Calculated properties

ZnPdScF7 in P-1 was studied in r2SCAN, where its largest atomic moment equals 1.40 μB, its magnetisation equals 0.00 T and its lead of parallel spins over the best other order equals -27 meV per magnetic atom.
Within r2SCAN, OsBaO₃ in Pm-3m, cubic is found to have a largest atomic moment of 0.85 μB, a magnetisation of 0.00 T, a size of the spin polarisation at Fermi level of 0.00 % and a lead of parallel spins over the best other order of -7 meV per magnetic atom.
ordered Rb₀.₅Li₀.₅NO₃ in I-42d, tetragonal was studied in G0W0@r2SCAN, where its least direct gap by G0W0 from r2SCAN equals 8.15 eV and its excess of the least direct gap over the band gap by G0W0 from r2SCAN equals 0.00 eV.
Within r2SCAN, SnCo₂BaN₂ in P2₁/c, monoclinic is found to have a net moment of 0.00 μB per atom.
Within r2SCAN, a Ga₆MgGeAs₈(100) slab in F-43m, cubic is found to have a surface energy of 0.84 J/m².
Within HSE06, BaB3C2N in C2/c is found to have a calculated band gap of 0.00 eV.
CdGaAlSnP4 in I-4 was studied in r2SCAN, where its net moment equals 0.00 μB per atom.
VCa₄O₅ in R-3m, rhombohedral was studied in r2SCAN, where its shear modulus equals 89 GPa and its Young's modulus equals 216 GPa.
Within r2SCAN+rVV10, TiP₃N₆ in P2₁2₁2, orthorhombic is found to have a largest atomic moment of 0.67 μB, a magnetisation of 0.00 T and a lead of parallel spins over the best other order of -2 meV per magnetic atom.
CuNiHfO4 in Pc was studied in r2SCAN+U, where its energy of formation equals -2.20 eV per atom.
Within AFQMC on cohesion (against r2SCAN), ZnBeSe₂O₈ in P-4, tetragonal is found to have a correction by AFQMC to the cohesive energy of -0.04 eV per atom.
Within r2SCAN, a Pd₃NiSi₄(012) slab in P2₁/m, monoclinic (no spin) is found to have a surface energy of 1.29 J/m².